DFT results

When B1 Cu2 Ga1 Te4 [I-4, no. 82] is calculated with hybrid DFT (HSE06), the theoretical minimum vertical band gap is 1.851 eV.
We ran DFT (PBEsol) on HfIr3 [Pm-3m] (+2.25% shear strain between [001] and [110]) and found that its lowest Γ-point phonon frequency excluding acoustic modes (imaginary reported as negative) is 127.3 cm-1.
When Pb1 S1 Se2 Te1 Zn3 [Cm, no. 8] is calculated with DFT (PBEsol), the lowest Γ-point phonon frequency excluding acoustic modes (imaginary reported as negative) is 52.30 cm-1, the orientationally averaged electronic relative permittivity εr,∞ is 9.434 and the long-wavelength index of refraction (isotropic average) is 3.071.
When rutile NbO2 [P42/mnm] is calculated with DFT-LDA, the N(E) within ~0.2 eV of EF is 0.494 states/eV per atom.
When intermetallic Mg3Rh2Cu [Cmmm, no. 65] is calculated with PET-OMat-S (machine-learned potential) (remark: without LO-TO splitting), the maximum zone-center phonon frequency (no LO-TO splitting) is 331 cm-1.
We ran EAM (force field) on intermetallic TiMo2 [Cmmm, no. 65] and found that its V/N is 16.1 Å^3/atom.
When Ag1 Au1 C2 Ir2 Y4 [I4/mmm, no. 139] is calculated with hybrid DFT (HSE06), the vt (polycrystal) is 2.686 km s⁻¹ and the Debye temperature ΘD from the average sound velocity is 332.2 K.
We ran DFT (r2SCAN) on Ru2C [Pnnm] and found that its lattice constant a is 4.760 Å, its lattice parameter b is 4.934 Å, its c-axis lattice parameter is 2.894 Å, its crystallographic density Dx is 10.46 g cm⁻³ and its average nearest-neighbor distance ⟨dNN⟩ is 2.056 Å.